r2SCAN run on orthorhombic BiO2 in Pna21, No. 33 finished: density = 9.00 g/cm³, energy above competing phases = 0 meV/atom, cohesive energy = 3.75 eV/atom
r2SCAN run on orthorhombic Ca2PdO3 in Immm, No. 71, (101) slab finished: surface energy = 1.0 J/m2
r2SCAN+rVV10 run on KLiCdTe2 in Cmc21 finished: bulk modulus = 24 GPa
r2SCAN run on orthorhombic WTeSe in Pnnm, No. 58 finished: formation energy = -0.3 eV/atom
r2SCAN run on Y5Ge4 in Cmce, (100) surface finished: surface energy = 1.1 J/m2
r2SCAN run on Ba3O(CO4) in I4/mcm, (110) surface finished: surface energy = 0.7 J/m2
r2SCAN run on CaCu5-type YCu5 in P6/mmm, (11-21) surface finished: surface energy = 1.5 J/m2
HSE06 run on Na2AgMoCl6 in P-31c finished: calculated least direct gap = 3.70 eV
r2SCAN (on a learned potential's structures, which DFT didn't relax again where its forces were small, with any size correction from that potential's own relaxations) run on trigonal BiAlTeO6 in P-31c, No. 163, ion: O, by: vacancy, directions: 1 finished: migration barrier for O by vacancies along the easiest path = 1.80 eV
r2SCAN run on tetragonal Sr2Gd5Sb3Te4 in I4/mmm, No. 139 finished: magnetic moment = 0.0 μB/atom
r2SCAN0 run on orthorhombic Zr2O(AsO4)2 in Cmce, No. 64, point defect Vac_O^{×} finished: change of the net moment by a vacancy = 0.00 μB
r2SCAN run on Li7Cd5GaGe3O16 in P1 finished: volume = 12 Å³/atom
r2SCAN+rVV10 run on pyrite-type MgSe2 finished: density = 4.53 g/cm³, energy above competing phases = -23 meV/atom, cohesive energy = 3.40 eV/atom
r2SCAN run on orthorhombic PbO2 in Pnma, No. 62 finished: formation energy = -0.9 eV/atom [experiment: PbO2 (rutile, P42/mnm): formation enthalpy = -277 kJ/mol (298 K)]
r2SCAN run on orthorhombic Ir3GeSi2 in Pnma, No. 62 finished: bulk modulus = 221 GPa
r2SCAN run on Zr2BN in P63/mmc, (0001) surface finished: surface energy = 2.3 J/m2
r2SCAN+rVV10 run on AuP5O13 in Pc finished: formation energy = -2.0 eV/atom
the study of adsorption in HSE06 (starting from r2SCAN's structures) run on Ti3Al7 in C2/m, (510) surface finished: adsorption energy of H by HSE06 = -0.92 eV, adsorption energy of N by HSE06 = -2.13 eV, adsorption energy of H less that of N by HSE06 = 1.21 eV
r2SCAN run on V5Ga3O in P63/mcm finished: formation energy = -0.7 eV/atom
r2SCAN run on monoclinic HfTi2Ni2 in C2/m, No. 12, (001) slab, spin-unpolarized finished: work function = 3.9 eV
HSE06 run on rhombohedral BaLa2O4 in R3m, No. 160 finished: volume = 20 Å³/atom
HSE06's gap, shifted by Allen-Heine-Cardona theory (PBEsol) and a learned potential's expansion (of a structure that only it relaxed) run on KSrSiTe3 in C2/m finished: calculated band gap at 300 K = 2.53 eV
r2SCAN+rVV10 run on tetragonal RbAl6O2N5 in P-4m2, No. 115 finished: shear modulus = 84 GPa, Young's modulus = 214 GPa
r2SCAN run on Sr2IrO3 in Immm finished: formation energy = -2.2 eV/atom